Within OFR2, In4AlAs5 (R3m) is found to have a formation energy of -0.3 eV/atom. Within HSE, trigonal ordered Ga0.5Al1.5NAs (P3m1) is found to have a formation energy of -0.4 eV/atom. monoclinic SnPb2MgSe2S2 (P2/m) was studied in SCAN, where its formation energy equals -0.7 eV/atom. Experiment gives ZnSiO3 (phase not stated) a formation enthalpy of -294.6 kcal/mol (298 K). Within r2SCAN-L, ilmenite-type ZnSiO3 (R-3) is found to have a formation energy of -2.2 eV/atom. Within r2SCAN+SOC, rhombohedral ordered Cd0.2Zn0.8Se (R3m) is found to have a formation energy of -0.8 eV/atom. hexagonal RhTiP (P-62m) was studied in r²SCAN, where its formation energy equals -1.2 eV/atom. monoclinic Ga2AlInN3As (Pm) was studied in r2SCAN-L, where its formation energy equals -0.4 eV/atom. NbPdGe (P-62m) was studied in optB88-vdW, where its formation energy equals -0.4 eV/atom. Within LDA, tetragonal Hf2La4Ca2ON (I4/mmm) (remark: doubtful: it includes the strain energy of another functional's geometry) is found to have a formation energy of -0.7 eV/atom. orthorhombic Y2KF7 (Cmmm) was studied in MS-PBEl, where its formation energy equals -3.8 eV/atom. trigonal WHf2Se4Te2 (P3m1) was studied in optB88-vdW (remark: doubtful: it includes the strain energy of another functional's geometry), where its formation energy equals -0.8 eV/atom. Within HSE, tetragonal Pd3Ge (I4/mcm) is found to have a formation energy of -0.6 eV/atom.